Simulation summary

Q: What does mBEEF give for In2Al3As3Bi2 (space group Imm2) (remark: doubtful: it includes the strain energy of another functional's geometry)?
A: The E_f is -0.27 eV/atom.

Task: estimate the DFT (r2SCAN) result for Ir2CuPt (space group Fm-3m).
Answer: E_f 0.34 eV/atom

Q: What does DFT (r2SCAN) give for Sr2SeTe (space group P4/mmm)?
A: The E_f is -2.17 eV/atom.

Task: estimate the r2SCAN+SOC result for Sc6InN7 (space group I4/mmm).
Answer: E_f -1.86 eV/atom